Calculated properties

compound, space group, method, result
orthorhombic Am1 La3 O7, Cmcm, r²SCAN, absolute local spin moment on Am including SOC 3.75 μ_B; total spin magnetic moment with spin-orbit coupling 3.85 μB per formula unit
EuScSb, I4/mmm, r2SCAN+rVV10, absolute local spin moment on Eu including SOC 6.93 μ_B; absolute local spin moment on Sc including SOC 0.47 μ_B; total spin magnetic moment with spin-orbit coupling 8.05 μB per formula unit